First-principles data

Calculations on hcp Ar (No. 194) (at 4 GPa) with r2SCAN+D3(BJ) yield a mean atomic volume of 26.0 Å³/atom.